Mn at the (20-21)[1-210] symmetric tilt grain boundary in hcp Ru, substituting for Ru, 4.18 solute atoms per nm² / r²SCAN + Landauer transport (remark: this method missed its lab check on pure metals' clean boundaries; what a magnetic solute adds depends strongly on the functional; may not be converged) / specific resistance of one spin channel alone (spin up): 1.37 fΩ m² / specific resistance of one spin channel alone (spin down): 1.30 fΩ m²
4H-silicon carbide, Ir_{i} defect, 4H polytype, charge -1, atom: Si with 3 C at 1.84 to 2.03 Å and 1 Ir at 2.15 Å, 2.2 Å from the defect / PBEsol ΔSCF on r²SCAN geometries (remark: such values missed their lab check; the frozen core may make Si's shifts 10 to 20% too large) / core-level Si 2p binding-energy shift (relative to the same site in the perfect crystal): -0.87 eV / core-level Si 2p binding-energy shift (relative to the mean over Si's sites in the perfect crystal): -0.89 eV
NbN (P-6m2), O trapped at a vacancy of N, O next to 6 Nb and 2 N, including the vacancy's formation, O taken from O2 gas, removed N referred to the pure element / PBEsol on rescaled r²SCAN geometries (remark: not checked against measurements) / solution energy (without zero-point energy): -1.07 eV / solution energy (with zero-point energy from r2SCAN): -1.04 eV
O vacancy with added 2 F near the interface of HfO2/SiO2 on Si(001) (model 2), d = 0.0 Å into Si, interface 1: upper Si(001)/SiO2 / HSE06 hybrid DFT (remark: one site in one model; not checked against measurements) / binding energy (positive if bound) relative to 2 separate atoms of interstitial F 6.6 Å into the Si (Fermi level at the VBM of Si): 2.95 eV / binding energy (positive if bound) relative to 2 separate atoms of interstitial F 6.6 Å into the Si (Fermi level at mid-gap of Si): 4.07 eV / binding energy (positive if bound) relative to 2 separate atoms of interstitial F 6.6 Å into the Si (Fermi level at the CBM of Si): 4.16 eV
interstitial hydrogen close to the interface between Al2SiO5 and GaN(0001), 2.8 Å from interface 2 into the amorphous Al2SiO5 layer, N-polar GaN(000-1) in contact with a-Al2SiO5, +1 charge state bonded to 1 O, -1 charge state bonded to 1 Al / HSE06 hybrid DFT (remark: one site in one model) / net spin moment (charge state +1): 0.00 μB / length of the H atom's shortest bond, to O (charge state +1): 1.001 Å / intrinsic atomic orbital (IAO) charge of the H atom (charge state +1): 0.39 e
amorphous In-Ga-Zn oxide (In:Ga:Zn = 1:3:6), Zn atom (bonded to 4 O at 1.94 to 2.09 Å), defect-free, quenched sample 5 / LAK on r²SCAN geometries (remark: such values missed their lab check; a learned potential made the glass) / quadrupole coupling C_Q of ⁶⁷Zn: 17.0 MHz
a free-standing (001) film of 6 cation layers cut from polar orthorhombic (Pca21) Hf0.5Zr0.5O2, polar axis c, Hf and Zr in alternate planes, 1×2 cell, with 2 × (OH⁻ added on the positive face and H⁺ added on the negative face), doped with 2 Lu for Hf and 1 O vacancy per 53 Å² cell, dopants in the middle layers / LDA on r²SCAN+rVV10 geometries (remark: not checked against measurements; includes a rearrangement of a face; sensitive to the arrangement of H; its sign can depend on which middle layer the dopants took) / change on doping in the vacuum-level step (polarization's positive face minus polarization's negative face): -1.17 eV
a-HfO2 on a-InGaZn4O7, O atom (bonded to 1 H at 0.98 Å, 1 Zn at 1.95 Å and 1 Hf at 2.15 Å; bonded to the added H; 0.2 Å into the amorphous HfO2 from the interface) at an O vacancy with added H (charge +3; 1.0 Å into the amorphous HfO2 from the interface) in a stack / PBEsol ΔSCF on HSE06 geometries (remark: atoms' shifts narrowly missed their lab check; one small model of the interface; includes a wider rearrangement of the stack; atoms move off their sites; the passivant doesn't stay bonded at the defect) / core-level O 1s binding-energy shift (relative to the same atom without the defect): 2.08 eV / initial-state part of the O 1s shift (relative to the same atom without the defect): 1.37 eV / final-state (screening) part of the O 1s shift (relative to the same atom without the defect): 0.71 eV
vacuum-separated Hf0.5Zr0.5O2 (101) slab containing 8 cation planes and constructed from the non-centrosymmetric orthorhombic structure (space group Pca2_1), c-axis polar, Hf and Zr planes alternating, 1 O²⁻ moved from the negative face to the positive face per 37 Å² cell / HSE06 on r²SCAN+rVV10 geometries (remark: not checked against measurements; the bare film is only metastable; it may have no barrier to the lower form; only metastable) / change in ionisation energy from the bare film (from the bulk band edge, mean of both faces): -0.39 eV
amorphous phase of In-Ga-Zn-O with 2:3:1 cation stoichiometry, O atom (of a hydroxyl; neighbours In at 2.14 Å (which has 5 O), In at 2.37 Å (6 O), In at 2.43 Å (5 O); H at 0.986 Å; 0.99 Å from the defect) at interstitial H (charge +1; as a hydroxyl; nearest metals In at 2.5 Å, In at 2.6 Å, In at 2.8 Å, In at 2.9 Å and Ga at 3.1 Å) / HSE06 ΔSCF on r²SCAN geometries (remark: a learned potential made the glass; without the cell's charged background, about 0.2 eV higher per unit of positive charge) / core-level O 1s binding-energy shift (relative to its element's mean in the defect-free film): 1.48 eV
diamond (carbon), O_{C}–B_{C}, lowest-energy configuration for each charge state / DD-r²SCAN (remark: the spin is unsure) / transition level above valence band (0/-1): 3.55 eV / pressure coefficient of the transition level's height above the valence band (0/-1): 11 meV/GPa / pressure coefficient of the transition level's depth below the conduction band (0/-1): -6 meV/GPa
chlorine-on-oxygen substitutional defect in amorphous indium-gallium-zinc oxide (In:Ga:Zn molar ratio of 1:4:1), at the oxygen position bound to gallium at 1.85, 1.90 and 2.13 Å and to zinc at 2.20 Å before defect formation / HSE06 hybrid DFT (remark: a learned potential made the glass; not checked against measurements; one site in one model) / transition level below conduction band (+1/-1): -0.16 eV